Computed values

According to r2SCAN+rVV10, the reaction O-H* + SiH3(NiPr2) → O-SiH2(NiPr2)* + H2 (SiH3(NiPr2) = (diisopropylamino)silane) on OH-terminated amorphous SiO₂ (4.1 OH nm⁻²) (A = 1.45 nm² per cell) (remark: one patch of a glass that a learned potential made; the slab has a lower form) has a q_Bader of the reacting O atom at the transition state of -1.55 e and a q_Bader of the reacting Si atom at the transition state of 2.90 e.

According to r2SCAN+rVV10, the reaction Ru(dmbd)(CO)3 → Ru(dmbd)(CO)2* + CO (neutral ligand's displacement; dmbd = 2,3-dimethylbutadiene) on hydroxyl-terminated α-Al₂O₃(0001), 15.3 bridging OH per nm² (A = 1.37 nm² per surface cell) has a Bader charge of reacting O (TS) of -1.50 e, a Bader charge of reacting Ru (TS) of 0.73 e and a Bader charge of reacting C (TS) of 1.19 e.